DFT results

With MACE-MPA-0 (machine-learned potential), we obtain for Pt substituting for Cr (6-fold site) in C14 TiCr2 (space group P63/mmc) (1 in 24) a substitutional energy of -1.4 eV. With BLYP, we obtain for Bi substituting for Te in MgCd3Te4 (space group P-43m) (1 in 16) (remark: doubtful: it includes the strain energy of another functional's geometry) a substitutional energy of 2.0 eV. With PET-OMat-S (machine-learned potential), we obtain for a nickel dopant on an iron site (Ni_Fe) (site 2 of 4) in Fe8 Ti1 Y3 (space group Cm, No. 8) (substituted fraction x = 1/24) a substitutional energy of -0.5 eV. Calculations on a lead dopant on a bismuth site (Pb_Bi) in a sheet of Bi2 S3 Sb2 Te3 (substituted fraction x = 1/4) with SCAN+rVV10 (remark: doubtful: it includes the strain energy of another functional's geometry) yield a substitutional energy of -0.1 eV. Calculations on an antimony dopant on a tungsten site (Sb_W) in Mo1 Re1 S8 W2 (space group Imm2, No. 44) (substituted fraction x = 1/4) with r2SCAN (remark: doubtful: it includes the strain energy of another functional's geometry) yield a substitutional energy of 5.3 eV. With PET-OMat-S (machine-learned potential), we obtain for an aluminum dopant on a nickel site (Al_Ni) in La1 Ni1 Rh1 Si2 (space group I-4m2, No. 119) (substituted fraction x = 1/5) a substitutional energy of 0.3 eV. Calculations on a nickel dopant on a copper site (Ni_Cu) in As1 Ca1 Cu1 (space group P31m, No. 157) (substituted fraction x = 1/9) with r2SCAN yield a substitutional energy of 0.4 eV. Calculations on a gallium dopant on a silicon site (Ga_Si) in La2 Rh1 Si3 (space group P6/mmm, No. 191) (substituted fraction x = 1/12) with HSE06 yield a substitutional energy of 0.5 eV.